Simulation summary

[WC] InK4I4Br [Cm, No. 8] (remark: doubtful: it includes the strain energy of another functional's geometry): energy of mixing from K4InBr5 and K4InI5 in the I4/m structure = 4.251 meV/atom